Simulation summary

Compound & Functional & Remark & Adsorption energy referenced to the isolated gas-phase atom (negative if bound) [eV] \\
\hline
Sn_1 on Ni(100) & RPBE & the same calculation in r2SCAN+rVV10 missed its lab check on metal adatoms & -3.999 \\